compound; system; method; remark; highest phonon wavenumber at q = 0 (without LO–TO splitting) [1/cm]
Bi2Te3 (dibismuth tritelluride); 2D slab, +1% biaxial strain in its plane; DFT (PBEsol); without LO-TO splitting; 144